{"compound": "orthorhombic CuHg₂AlTe₄", "space_group": "Pmn2₁", "method": "derived from AMSET without the carriers' screening of phonons (r2SCAN's bands fitted to HSE06's, with spin-orbit coupling), and from the phonons' Boltzmann equation (r2SCAN+rVV10)", "maximum figure of merit zT under electron doping at 300 K based on the computed lattice thermal conductivity": 0.09}